Simulation summary

## TaW2S3Se3 [Cm], sheet, layer count 2
rVV10 results
cleavage energy: 0.52 J/m²

## As2SSe2 [R-3m], sheet, layer count 2
PBEsol+D3(BJ) results
cleavage energy: 0.73 J/m²

## SnSi4C3Ge2 [Imm2], sheet, layer count 2
rev-vdW-DF2 results
remark: doubtful: two programs disagree under rev-vdW-DF2
cleavage energy: 0.29 J/m²

## SnPtSSe3 [Cm], sheet, 1 ML
r2SCAN+D3(BJ) results
cleavage energy: 0.34 J/m²